DFT results

Q: What does MACE-MPA-0+D3(BJ) (machine-learned potential) give for a neutral K antisite on the Rb site (site 1 of 3) in Ag$_2$KP$_2$Rb$_3$ in Pm, monoclinic (32-atom cell, chemical potentials of the pure elements)?
A: The formation energy E_f is -0.09 eV.

Q: What does r²SCAN give for a neutral V(N) center (site 1 of 3) in In₄N₃As in P3m1, trigonal (32-atom supercell, elemental reference states)?
A: The formation energy E_f is 1.55 eV.

Task: estimate the HSE06 result for a neutral Al(Yb) center in YbGa₂Al₂ in I4/mmm, tetragonal (25-atom supercell, elemental reference states) (remark: doubtful: it includes the strain energy of another functional's geometry).
Answer: formation energy E_f 2.77 eV

Q: What does r²SCAN give for a neutral V(Hf) center in Hf₂CSb in P6₃/mmc, hexagonal (32-atom supercell, elemental reference states)?
A: The formation energy E_f is 3.60 eV.

Q: What does WC give for a neutral Cu vacancy in LaNi3Cu2 in P6/mmm (36-atom cell, from the pure elements) (remark: doubtful: it includes the strain energy of another functional's geometry)?
A: The formation energy E_f is 1.20 eV.

Q: What does HSE06 give for a neutral F interstitial in Hg3S2F2 in I213 (28-atom cell, from the pure elements)?
A: The formation energy E_f is -0.02 eV.

Task: estimate the r²SCAN result for a neutral V(In) center in InGeBr₃ in P-1, triclinic (30-atom supercell, elemental reference states) (remark: doubtful: it includes the strain energy of another functional's geometry).
Answer: formation energy E_f 0.71 eV

Task: estimate the r2SCAN+rVV10 result for a neutral V(O) center in AuOCl in R-3, rhombohedral (36-atom supercell, elemental reference states) (remark: doubtful: it includes the strain energy of another functional's geometry).
Answer: formation energy E_f 1.92 eV

Task: estimate the HSE06 result for a neutral Te(Cd) center (site 2 of 4) in Cd₄Zn₄Se₇Te in Pm, monoclinic (32-atom supercell, elemental reference states).
Answer: formation energy E_f 3.19 eV

Task: estimate the MS-PBEl result for a neutral Pt(In) center (site 2 of 2) in Ti₁₂PtIn₃ in P4/mmm, tetragonal (32-atom supercell, elemental reference states) (remark: doubtful: it includes the strain energy of another functional's geometry).
Answer: formation energy E_f -1.42 eV

Task: estimate the MS1 result for a neutral Ca(Ag) center (next to 5 Ag, 3 Ca and 4 Zn) in Ca₂Ag₅Zn₅ in Pmmm, orthorhombic (24-atom supercell, elemental reference states) (remark: doubtful: it includes the strain energy of another functional's geometry).
Answer: formation energy E_f 1.05 eV

Task: estimate the HSE06 result for a neutral In-on-Ir antisite in Mg3Ir2RhIn3 in P-62m (27-atom cell, from the pure elements) (remark: doubtful: it includes the strain energy of another functional's geometry).
Answer: formation energy E_f 0.89 eV

Q: What does WC give for a neutral Hᵢ center in Ga₃Al₅P₂As₆ in R3m, rhombohedral (48-atom supercell, elemental reference states) (remark: doubtful: it includes the strain energy of another functional's geometry)?
A: The formation energy E_f is 1.47 eV.

Task: estimate the r²SCAN result for a neutral Heᵢ center in Nb₂AlSb₃ in P-4m2, tetragonal (24-atom supercell, elemental reference states).
Answer: formation energy E_f 2.76 eV

Task: estimate the MACE-MPA-0 (machine-learned potential) result for a neutral Au(K) center in RbKAuSb in P2₁/m, monoclinic (32-atom supercell, elemental reference states).
Answer: formation energy E_f 0.76 eV

Q: What does PBEsol give for a neutral V(Pt) center in Sc₃PtC in Imma, orthorhombic (30-atom supercell, elemental reference states)?
A: The formation energy E_f is 2.99 eV.

Task: estimate the HSE06 result for a neutral V(Y) center in YScCu in P31m, trigonal (27-atom supercell, elemental reference states) (remark: doubtful: it includes the strain energy of another functional's geometry).
Answer: formation energy E_f 2.97 eV

Q: What does HSE06 give for a neutral O vacancy (site 3 of 4) in Lu2Si2O7 in P21/c (44-atom cell, from the pure elements)?
A: The formation energy E_f is 6.20 eV.

Q: What does HSE06 give for a neutral Zn(Ga) center (site 2 of 2) in ordered Mg₂.₅Zn₀.₅Ga₂ in P4/mmm, tetragonal (40-atom supercell, elemental reference states) (remark: doubtful: it includes the strain energy of another functional's geometry)?
A: The formation energy E_f is 0.06 eV.

Task: estimate the PBEsol result for a neutral V(Ga) center in Sr₅Au₂Ga in Fmmm, orthorhombic (32-atom supercell, elemental reference states) (remark: doubtful: it relaxed to a cell whose proportions differ from the given one's by over 8%).
Answer: formation energy E_f 1.16 eV

Q: What does PET-OMat-S (machine-learned potential) give for a neutral Ru vacancy (next to 8 Al) in RuCoAl2 in Pmm2 (24-atom cell, from the pure elements)?
A: The formation energy E_f is 1.36 eV.

Q: What does PBEsol give for a neutral v(Zr) center (site 2 of 3) in HfZr₃VN₅ in I4mm, tetragonal (50-atom supercell, elemental reference states) (remark: not the ground state)?
A: The formation energy E_f is 3.06 eV.

Q: What does r²SCAN give for a neutral Sc-on-Ba antisite in BaSc2HfO6 in Pmc21 (40-atom cell, from the pure elements)?
A: The formation energy E_f is 0.50 eV.

Q: What does LDA give for a neutral V(N) center (3-fold site) in HPN₂ in P2₁2₁2₁, orthorhombic (32-atom supercell, elemental reference states) (remark: doubtful: it includes the strain energy of another functional's geometry)?
A: The formation energy E_f is 3.72 eV.

Q: What does MACE-MPA-0 (machine-learned potential) give for a neutral O vacancy (site 1 of 4) in LuScTa2O8 in C2 (24-atom cell, from the pure elements)?
A: The formation energy E_f is 5.90 eV.

Q: What does r2SCAN+D3(BJ) give for a neutral V(H) center in KHBr₂ in P6₃/mmc, hexagonal (32-atom supercell, elemental reference states) (remark: doubtful: it includes the strain energy of another functional's geometry)?
A: The formation energy E_f is 1.19 eV.

Task: estimate the rMS-RPBEl result for a neutral Sc(In) center (4-fold site) in ScIn₂S₄ in Imma, orthorhombic (28-atom supercell, elemental reference states) (remark: doubtful: it includes the strain energy of another functional's geometry).
Answer: formation energy E_f -2.85 eV

Q: What does PBEsol give for a neutral Se vacancy (4-fold site) in a sheet of YHSe2 (32-atom cell, from the pure elements)?
A: The formation energy E_f is 4.30 eV.

Q: What does PBEsol give for a neutral V(Zr) center (17-fold site) in Zr₅Si₃N in P-31m, trigonal (54-atom supercell, elemental reference states)?
A: The formation energy E_f is 4.79 eV.

Q: What does PBEsol give for a neutral V(Ta) center in TiTaFeCo in F-43m, cubic (32-atom supercell, elemental reference states)?
A: The formation energy E_f is 2.28 eV.

Task: estimate the PET-OMat-S (machine-learned potential) result for a neutral V(Cd) center (site 2 of 8) in Cd₈SSeTe₆ in Cm, monoclinic (32-atom supercell, elemental reference states).
Answer: formation energy E_f 2.48 eV

Q: What does SevenNet-0 (machine-learned potential) give for a neutral V(Cd) center (next to 4 Se) in Cd₂Zn₃SSe₄ in R3m, rhombohedral (30-atom supercell, elemental reference states)?
A: The formation energy E_f is 2.26 eV.